Formula	Case	Theory	Remark	Result
methylated amorphous SiO2 (a model of SiOCH), with 2.8 Si-CH3 and 1.4 OH per nm²	reaction O-[C3H9Si]* + Ni(dmap)2 → O-Ni(dmap)* + [C3H9Si]dmap (Ni(dmap)2 = bis(1-dimethylamino-2-propoxo)nickel) at a full inhibitor layer of (dimethylamino)trimethylsilane (bound by SiMe3(NMe2) + H* → SiC3H9* + C2H7N; 0.7 per nm²), 1.45 nm² cell	HSE06-D3(BJ)//r²SCAN+rVV10	not checked against measurements; one patch of a glass that a learned potential made; the slab may have a lower form	reaction energy (from the separated reactants to the adsorbed products) 0.03 eV
a-Al$_{2}$O$_{3}$ (7.2 OH nm⁻²) holding the O-Ru(C$_{5}$H$_{5}$)* left by the reaction of bis(cyclopentadienyl)ruthenium with O-H*, which releases cyclopentadiene	reaction Ru(C5H5)* + H2 → RuH* + CpH, 1.11 nm² cell	r²SCAN+rVV10	not checked against measurements; a lower path may exist; one patch of a glass that a learned potential made; the slab has a lower form	transition-state energy (relative to the separated reactants) 1.09 eV
clean (100) surface of TiN	reaction [C6H6N]* + GaMe3 → Me* + [C6H6N]GaMe2 (GaMe3 = trimethylgallium) at a full inhibitor layer of aniline (bound by aniline → C6H6N* + ½ H2; 4.5 per nm²), 1.78 nm² cell, gas at 10 Pa	transition-state theory on rev-vdW-DF2//r²SCAN+rVV10	not checked against measurements; a higher saddle may lie on the way; from a constrained structure, not a true saddle; with estimated vibrations	log10 of the net rate per site in s⁻¹, ignoring competing reactions (150 °C) -28.1; log10 of the net rate per site in s⁻¹, ignoring competing reactions (250 °C) -23.1; log10 of the net rate per site in s⁻¹, ignoring competing reactions (350 °C) -19.7
clean ruthenium (0001) surface	(tert-butylimido)tris(dimethylamido)tantalum adsorbed on a full inhibitor layer of butanethiol (bound by BuSH → C4H9S* + ½ H2; 5.7 per nm²), less one molecule per cell,, 1.57 nm² cell	transition-state theory on r²SCAN+rVV10	not checked against measurements; with estimated vibrations	log10 of the rate constant of molecular desorption in s⁻¹ (150 °C) 11.8
OH-terminated disordered RuO$_{2}$ layer on Ru(0001) at 3.8 OH/nm², modelling native ruthenium oxide	(cyclopentadienyl)trimethoxohafnium adsorbed, 1.57 nm² cell	transition-state theory on rev-vdW-DF2//r²SCAN+rVV10	not checked against measurements; includes a change of the surface's moments; includes a rearrangement of the surface; its electronic state is in doubt; one patch of a glass that a learned potential made	Arrhenius activation energy of molecular desorption (250 °C) 1.87 eV; log10 of the rate constant of molecular desorption in s⁻¹ (150 °C) 0.8; log10 of the rate constant of molecular desorption in s⁻¹ (250 °C) 5.1; log10 of the rate constant of molecular desorption in s⁻¹ (350 °C) 7.9; log10 of the rate constant of molecular desorption in s⁻¹ (450 °C) 10.0
amorphous MoO$_{3}$ with an OH density of 4.1 nm⁻², as a model of native Mo oxide	reaction O-H* + MoCl5 → O-MoCl4* + HCl at a full inhibitor layer of pyridine (bound by pyridine → C5H4N* + H*; 2.0 per nm²), 1.46 nm² cell	optB88-vdW//r²SCAN+rVV10	not checked against measurements; a structure isn't fully relaxed; its electronic state is in doubt; one patch of a glass that a learned potential made	reaction energy (from the separated reactants to the separated products) -1.27 eV
NH$_{2}$/NH-terminated amorphous Si$_{3}$N$_{4}$ (4.3 NH$_{2}$/nm², 4.3 NH/nm²)	reaction N-H* + Ni(dmap)2 → N-Ni(dmap)* + Hdmap (Ni(dmap)2 = bis(1-dimethylamino-2-propoxo)nickel), 2.33 nm² cell	HSE06-D3(BJ)//r²SCAN+rVV10	not checked against measurements; its edge-sharing tetrahedra may be unusually reactive; one patch of a glass that a learned potential made; the slab has a lower form	reaction energy (from the separated reactants to the separated products) 0.61 eV; reaction energy (from the separated reactants to the separated products, with the surface annealed) 0.41 eV
bare Mo(110)	reaction [CHO2]* + Mo(CO)6 → [CHO2]Mo(CO)5* + CO at a full inhibitor layer of HCOOH (bound by HCOOH → CHO2* + ½ H2; 7.2 per nm²), less one molecule per cell,, 1.54 nm² cell, gas at 10 Pa	transition-state theory on r²SCAN+rVV10	not checked against measurements; with estimated vibrations	log10 of the rate constant of desorption of the gaseous product in s⁻¹ (250 °C) 2.4; log10 of the reaction probability per collision (250 °C) -13.6
bare NiAl(110)	reaction [C4H9S]* + HfCl4 → Cl* + [C4H9S]HfCl3 at a full inhibitor layer of butanethiol (bound by BuSH → C4H9S* + ½ H2; 6.5 per nm²), 0.92 nm² cell	optB88-vdW//r²SCAN+rVV10	not checked against measurements; a higher saddle may lie on the way; an inhibitor lifts off the surface, over an unknown barrier; an unconfirmed saddle	transition-state energy (relative to the separated reactants) 0.82 eV; activation barrier (from the adsorbed state) 1.28 eV
clean copper (111) surface	reaction CoCp(CO)2 → Co(C5H5)(CO)* + CO* (CoCp(CO)2 = dicarbonyl(cyclopentadienyl)cobalt) at a full inhibitor layer of butanethiol (bound by BuSH → C4H9S* + ½ H2; 6.1 per nm²), less one molecule per cell,, 1.48 nm² cell, gas at 10 Pa	transition-state theory on rev-vdW-DF2//r²SCAN+rVV10	not checked against measurements; the top may be a constrained point on the way into the layer; with estimated vibrations	log10 of the rate constant of the reaction from the adsorbed state in s⁻¹ (250 °C) -4.6
amorphous Ta$_{2}$O$_{5}$ surface with 4.7 OH per nm², after dissociative adsorption Mo(cht)(CO)$_{3}$ → Mo(cht)(CO)$_{2}$* + CO	H2 adsorbed, 1.27 nm² cell	r²SCAN+rVV10	one patch of a glass that a learned potential made; the slab has a lower form	change in the cell's dipole moment on adsorption (positive if its positive end points outward) 0.02 e Å; zero-point correction to the adsorption energy 0.10 eV; harmonic entropy of adsorption (250 °C, 1 bar) -96 J/(mol K)
hydroxylated hexagonal La2O3(0001), with 10.0 OH per nm²	reaction O-H* + HfCl4 → O-HfCl3* + HCl at a full inhibitor layer of aniline (bound by aniline + OH* → C6H6N* + H2O; 3.3 per nm²), 1.20 nm² cell	r²SCAN+rVV10	not checked against measurements; from a constrained structure, not a true saddle; the slab has a lower form; the surface has many forms, and lower ones may exist	transition-state energy (relative to the separated reactants) 0.56 eV; activation barrier (from the adsorbed state) 1.31 eV; shift of the transition-state energy by the inhibitor (inhibited less uninhibited surface, each at its best site) 3.04 eV